We ran r²SCAN+rVV10 with HSE06 band edges on I4/mcm W5Si3(110) on Pmn21 Ag3AsS4(010) (remark: this method failed a lab check: a barrier's change between two metals on one substrate) and found that its Φ_Bn is 0.366 eV and its Φ_Bp is 1.22 eV.
When tetragonal TiAlN2(001) [rock salt (100)] deposited on fcc Cu(100), coincidence cell 3 is calculated with r²SCAN+rVV10, the work of separation per unit area is 2.28 J/m^2, the shortest interatomic distance across the interface is 2.45 Å and the CPD is -2.92 eV.
When α-Ta(110) deposited on rhombohedral FeBO3(10-11) is calculated with r²SCAN+rVV10 (remark: this method failed a lab check: work of separation), the work of separation per unit area is 2.88 J/m^2.
We ran r2SCAN meta-GGA on the (11-20) surface of MoMg3O6 (R-3) and found that its surface energy σ is 1.04 J/m^2.
When a Sn contact on GaP(001) is calculated with r²SCAN with HSE06 band edges (remark: this method failed a lab check: a barrier's change between two contacts on one III–V crystal; this method failed a lab check: a barrier's change between two nitrides or other such compounds on Si or Ge), the Φ_Bn is 0.951 eV and the Φ_Bp is 1.28 eV.
When zircon-type TaBO4(110) deposited on tetragonal SrTiN2(001) is calculated with r²SCAN+rVV10, the work of separation per unit area is 0.521 J/m^2, the shortest interatomic distance across the interface is 2.65 Å and the dipole-induced potential shift at the interface is 2.33 eV.
When orthorhombic AuSn4(010) deposited on cubic Mg2Ge(110) is calculated with r²SCAN+rVV10, the shortest interatomic distance across the interface is 2.60 Å and the dipole-induced potential shift at the interface is 0.445 eV.
We ran r²SCAN+rVV10 with HSE06 band edges on rhombohedral LaCuO3(10-14) on cubic Ge(110) (remark: this method failed a lab check: a barrier's change between two metals on one substrate) and found that its Φ_Bn is 0.793 eV and its Φ_Bp is -0.122 eV.
We ran r²SCAN+rVV10 on Ccce AuSn4(010) on C2/c BiO2(11-1) (remark: this method failed a lab check: work of separation) and found that its work of separation per unit area is 1.96 J/m^2.
When the ferroelectric orthorhombic ZrO2(110)/vacancy-ordered double perovskite Cs2ZrCl6(110) interface is calculated with r²SCAN+rVV10 with HSE06 band edges, the VBM of the film relative to the substrate is 1.08 eV and the CBM of the film relative to the substrate is 1.66 eV.
We ran r²SCAN with HSE06 band edges on Ir3Zr on amorphous SiO2 (remark: a learned potential made the glass; doubtful) and found that its Φ_Bp is 4.91 eV.
When ZnHf2N (Cmcm) is calculated with r²SCAN+rVV10, the work of adhesion to the MgO(001) surface from r2SCAN with the rVV10 van der Waals correction is 1.47 J/m^2.
When the wurtz-stannite Cu2HgSiSe4(010)/orthorhombic AgCuS(100) interface is calculated with r²SCAN+rVV10 with HSE06 band edges, the VBM of the film relative to the substrate is -0.401 eV and the CBM of the film relative to the substrate is -0.490 eV.
We ran HSE06 with r²SCAN's spin-orbit shift on a PbI2/MoSe2 van der Waals heterostructure and found that its theoretical E_g(bottom layer) is 1.79 eV and its theoretical E_g(top layer) is 2.54 eV.
When I-42d CuAlTe2(110) on Pm-3m Ca3BiN(110) is calculated with r²SCAN+rVV10 with HSE06 band edges, the VBM of the film relative to the substrate is -1.37 eV and the CBM of the film relative to the substrate is 0.0280 eV.
We ran r²SCAN+rVV10 with HSE06 band edges on the orthorhombic Cs2Se3(110)/trigonal AgScSe2(0001) interface and found that its VBM of the film relative to the substrate is -0.750 eV and its CBM of the film relative to the substrate is -0.463 eV.
We ran HSE06 with r²SCAN's spin-orbit shift on a ZrSeS/MoSi2N4 van der Waals heterostructure and found that its theoretical E_g(bottom layer) is 2.40 eV and its theoretical E_g(top layer) is 1.38 eV.
When Fm-3m Na2Se(111) on Fd-3m Ge(111) is calculated with r²SCAN+rVV10, the work of separation per unit area is 0.461 J/m^2, the shortest interatomic distance across the interface is 2.57 Å and the dipole-induced potential shift at the interface is -2.74 eV.
When the tetragonal TlSe(110)/cubic CdS(110) interface is calculated with r²SCAN+rVV10 with HSE06 band edges, the VBM of the film relative to the substrate is 1.22 eV and the CBM of the film relative to the substrate is -0.371 eV.
When Ir2HfSi (Pnma) is calculated with r2SCAN meta-GGA, the average volume per atom is 15.4 Å3/atom.
We ran r²SCAN+rVV10 on the polar orthorhombic hafnia-type HfO2(110)/Pd(001) interface (remark: this method failed a lab check: a work of adhesion's change between two substrates) and found that its interface separation energy is 1.65 J/m^2, its work of adhesion W_ad (at most 2γ_metal) is 1.65 J/m^2 and its contact angle (CA) is 102 °.
When a-Al2O3 with a Mo3Ba overlayer is calculated with r²SCAN with HSE06 band edges (remark: a learned potential made the glass; doubtful), the Φ_Bp is 4.97 eV.
When Pnma ZrGe(010) on Fd-3m Bi2Ru2O7(110) is calculated with r²SCAN+rVV10, the work of separation per unit area is 3.03 J/m^2, the shortest interatomic distance across the interface is 1.98 Å and the CPD is -0.785 eV.
We ran r²SCAN+rVV10 on cubic TiN(100) deposited on tetragonal Ca4Sb2O(001) (remark: this method failed a lab check: work of separation) and found that its work of separation per unit area is 0.721 J/m^2.
When monoclinic MoO2(100) deposited on monoclinic Ca3V2O8(100), coincidence cell 2 is calculated with r²SCAN+rVV10 (remark: this method failed a lab check: work of separation), the work of separation per unit area is 0.932 J/m^2.
When Pm-3m Ti3InN(100) on Pnma PdSi(011) is calculated with r²SCAN+rVV10, the work of separation per unit area is 3.06 J/m^2, the shortest interatomic distance across the interface is 1.83 Å and the CPD is -1.26 eV.
When fcc Au(100) on rhombohedral CuAlO2(01-12) is calculated with r²SCAN+rVV10 with HSE06 band edges (remark: this method failed a lab check: a barrier's change between two metals on one substrate), the Φ_Bn is 2.00 eV and the Φ_Bp is 1.50 eV.
When Fm-3m CaO(100) on P4mm BaTiO3(110) is calculated with r²SCAN+rVV10, the work of separation per unit area is 0.685 J/m^2, the shortest interatomic distance across the interface is 2.28 Å and the dipole-induced potential shift at the interface is -0.500 eV.
When a GdSi contact on Si(110) is calculated with r2SCAN meta-GGA, the areal energy density of the interface is 0.934 J/m^2.
We ran HSE06 + SOC on the junction between In0.125Al0.1875Ga0.6875As0.5625P0.4375 and Al0.75In0.25P, pseudomorphic on Al0.75In0.25P(001) and found that its CBM of the second layer relative to the first layer is -0.398 eV, its VBM of the first layer relative to the second layer is 0.659 eV, its theoretical E_g(first layer) is 1.93 eV and its theoretical E_g(second layer) is 2.20 eV.
When Nb(110)/monolayer ZrS2 is calculated with r²SCAN+rVV10 with HSE06 band edges (remark: the sheet didn't stay whole; this method failed a lab check: a barrier's change between two contacts, against spectra), the Φ_Bn is 0.601 eV and the Φ_Bp is 1.39 eV.
We ran r²SCAN+rVV10 on hexagonal BaAgP(0001) deposited on tetragonal Sm2O2Te(103) and found that its work of separation per unit area is 0.431 J/m^2, its shortest interatomic distance across the interface is 2.69 Å and its dipole-induced potential shift at the interface is -0.984 eV.